Calculated properties

| formula | space group | functional | average volume per atom [A^3/atom] |
|---|---|---|---|
| MgCd4ZnSe6 | P3m1 | PBEsol | 26.8 |